Computed values

crystal	case	functional	remark	result
Ru(C2H5)* + H* -> Ru* + C2H6* on ruthenium(10-15)	-	rev-vdW-DF2	this method missed its lab check	activation barrier from the separately adsorbed reactants 1.23 eV
amorphous indium gallium oxide with an atomic In:Ga ratio of 2:1	O atom (bonded to 1 In and 3 Ga; 3.79 Å from the defect) at an O vacancy (charge +2; the missing O was bonded to 3 In and 1 Ga; nearest metals Ga at 2.1 Å, In at 2.4 Å, In at 2.6 Å, Ga at 3.2 Å and In at 3.3 Å)	DFT (r2SCAN)	such values missed their lab check; a learned potential made the glass	quadrupole coupling C_Q of ¹⁷O -2.42 MHz; field-gradient asymmetry η 0.66